Computed values

1. rhombohedral ordered Ge1.5Si1.5N4 (No. 146), neutral nitrogen vacancy (V_{N}) (next to 3 Si), pure-element reservoirs, 28-atom supercell: MACE-MPA-0+D3(BJ) (machine-learned potential) energy of formation 4.62 eV